formula  symmetry  case  theory  result  experimental value
PbIr2S4 (lead iridium sulfide)  Fd-3m  -  DFT (r2SCAN)  density 8.06 g/cm³; formation energy ΔEcp relative to the most competing phases 131 meV atom⁻¹; E_coh 4.55 eV atom⁻¹  -
FeOsB4 (iron osmium boride)  Pmn2_1  -  DFT (r2SCAN)  density 9.87 g/cm³; formation energy ΔEcp relative to the most competing phases 120 meV atom⁻¹; E_coh 6.34 eV atom⁻¹  -
NaTa2BS2  R-3m  no spin  DFT (r2SCAN)  density 7.99 g/cm³; E_coh 6.01 eV atom⁻¹; electronic density of states at the Fermi level N(EF) 0.25 per eV per atom  -
Ti3Rh2In3  P-62m  -  DFT (r2SCAN)  density 8.19 g/cm³; formation energy ΔEcp relative to the most competing phases -22 meV atom⁻¹; E_coh 4.57 eV atom⁻¹; electronic density of states at the Fermi level N(EF) 0.41 per eV per atom  -
Ta4Nb2N3 (tantalum niobium nitride)  C2/m  -  DFT (r2SCAN)  density 13.16 g/cm³; formation energy ΔEcp relative to the most competing phases -4 meV atom⁻¹; E_coh 7.61 eV atom⁻¹; electronic density of states at the Fermi level N(EF) 0.34 per eV per atom  -
BaAgP (barium silver phosphide)  P6_3/mmc  -  DFT (r2SCAN)  density 5.84 g/cm³; formation energy ΔEcp relative to the most competing phases -64 meV atom⁻¹; E_coh 3.65 eV atom⁻¹  -
Bi2Sb4Te6Se3  P-3m1  -  r2SCAN+D4  density 6.66 g/cm³; formation energy ΔEcp relative to the most competing phases 12 meV atom⁻¹; electronic density of states at the Fermi level N(EF) 0.02 per eV per atom  -
TlTe (thallium telluride)  P-62m  -  r2SCAN+rVV10  density 7.10 g/cm³; formation energy ΔEcp relative to the most competing phases 89 meV atom⁻¹; E_coh 2.62 eV atom⁻¹; electronic density of states at the Fermi level N(EF) 0.05 per eV per atom  TlTe (tetragonal, I4/mcm): density = 8.42 g/cm³
CaPd3V4O12  Im-3  -  DFT (r2SCAN)  density 6.22 g/cm³; formation energy ΔEcp relative to the most competing phases 144 meV atom⁻¹; E_coh 5.41 eV atom⁻¹; electronic density of states at the Fermi level N(EF) 0.36 per eV per atom  -
K2BaFeS4 (potassium barium iron sulfide)  C2  -  DFT (r2SCAN)  density 2.95 g/cm³; formation energy ΔEcp relative to the most competing phases 154 meV atom⁻¹; E_coh 3.78 eV atom⁻¹  -
spinel CuTi2S4  -  -  DFT (r2SCAN)  density 3.84 g/cm³; E_coh 4.94 eV atom⁻¹; electronic density of states at the Fermi level N(EF) 0.457 per eV per atom  -
antiperovskite Mg3AsN  Pm-3m  -  DFT (r2SCAN)  density 3.62 g/cm³; formation energy ΔEcp relative to the most competing phases -35 meV atom⁻¹; E_coh 3.45 eV atom⁻¹  -
BrF  Cmc2_1  -  r2SCAN+rVV10  density 3.74 g/cm³; formation energy ΔEcp relative to the most competing phases 171 meV atom⁻¹; E_coh 1.65 eV atom⁻¹  -
Ce-Co-Ni compound CeCo2Ni3  P6/mmm  NM calculation  DFT (r2SCAN)  density 9.16 g/cm³; E_coh 4.60 eV atom⁻¹; electronic density of states at the Fermi level N(EF) 1.618 per eV per atom  -
V2O2N  C2/c  -  DFT (r2SCAN)  density 5.01 g/cm³; formation energy ΔEcp relative to the most competing phases 72 meV atom⁻¹; E_coh 6.04 eV atom⁻¹; electronic density of states at the Fermi level N(EF) 0.36 per eV per atom  -
MnNiGe  F-43m  -  DFT (r2SCAN)  density 7.12 g/cm³; E_coh 4.17 eV atom⁻¹; electronic density of states at the Fermi level N(EF) 0.491 per eV per atom  -
TaNF  P-6m2  -  DFT (r2SCAN)  density 9.81 g/cm³; formation energy ΔEcp relative to the most competing phases 102 meV atom⁻¹; E_coh 6.62 eV atom⁻¹; electronic density of states at the Fermi level N(EF) 0.11 per eV per atom  -
V2SiS4  Pmna  -  DFT (r2SCAN)  density 3.78 g/cm³; formation energy ΔEcp relative to the most competing phases 160 meV atom⁻¹; E_coh 4.63 eV atom⁻¹  -
Ba2MgUO6  Fm-3m  -  DFT (r2SCAN)  density 7.12 g/cm³; formation energy ΔEcp relative to the most competing phases -18 meV atom⁻¹; E_coh 6.14 eV atom⁻¹  -
TiVGeC  P6_3mc  -  DFT (r2SCAN)  density 6.10 g/cm³; formation energy ΔEcp relative to the most competing phases 8 meV atom⁻¹; E_coh 5.92 eV atom⁻¹; electronic density of states at the Fermi level N(EF) 0.43 per eV per atom  -
SrCaCoN2  C2/m  -  DFT (r2SCAN)  density 4.17 g/cm³; formation energy ΔEcp relative to the most competing phases 42 meV atom⁻¹; E_coh 4.35 eV atom⁻¹  -
NbNS  Pmmn  -  r2SCAN+D3  density 4.48 g/cm³  -
SiP  R-3m  -  r2SCAN+rVV10  density 2.39 g/cm³; formation energy ΔEcp relative to the most competing phases -39 meV atom⁻¹; E_coh 4.35 eV atom⁻¹  SiP (Cmc21): density = 2.4 g/cm³ (powder)
CaGeF6  Pna21  -  DFT (r2SCAN)  density 3.36 g/cm³; E_coh 4.69 eV atom⁻¹  -